First-principles data

r2SCAN+rVV10 run on amorphous SiO2 with 4.1 OH per nm², N atom (in C4H13N2Si; bonded to 2 C and Si; accepting an H bond from O) of the adsorbed product of the step O-H* + SiH(NMe2)3 → O-SiH(NMe2)2* + HNMe2, coverage 0.69 per nm² (remark: one small patch, and a learned potential made the glass; the surface is metastable, as it has a lower form; the product may have lower forms) finished: d_N-C = 1.47 Å, d_N-Si = 1.76 Å, H···A hydrogen-bond length (accepted from O) = 1.63 Å, vertical position with respect to the top non-H surface atom prior to adsorption = 0.6 Å
r2SCAN+rVV10 run on β-Si₃N₄(0001) surface with 6.0 NH₂ and 6.0 NH groups per nm², N atom (in C8H24N4Ta; bonded to 2 C and Ta; accepting an H bond from N; one of 4 alike) of the adsorbed product of the step N-H* + Ta(NMe2)5 → N-Ta(NMe2)4* + HNMe2, coverage 0.67 per nm² (remark: the product may have lower forms) finished: d_N-C = 1.46 Å, d_N-Ta = 2.10 Å, H···A hydrogen-bond length (accepted from N) = 2.40 Å, vertical position with respect to the top non-H surface atom prior to adsorption = 2.6 Å
r2SCAN+rVV10 run on adsorbate-free Ir(111), N atom (in C3H9AlN; bonded to 3 C and Al) of reacted AlH3(NMe3) (split into C3H9AlN (on Ir) and 3 × H (on Ir)), coverage 0.98 per nm² (remark: other products may be lower) finished: d_N-C = 1.49 Å, d_N-Al = 1.96 Å, vertical position with respect to the top non-H surface atom prior to adsorption = 3.8 Å
r2SCAN+rVV10 run on α-Al₂O₃ (0001) (hydroxylated, bridging OH: 15.3 nm⁻²), N atom (in C4H13N2Si; bonded to 2 C and Si; accepting an H bond from O; one of 2 alike) of the adsorbed product of the step O-H* + SiH(NMe2)3 → O-SiH(NMe2)2* + HNMe2, coverage 0.73 per nm² (remark: the product may have lower forms) finished: d_N-C = 1.46 Å, d_N-Si = 1.76 Å, H···A hydrogen-bond length (accepted from O) = 1.80 Å, vertical position with respect to the top non-H surface atom prior to adsorption = 2.4 Å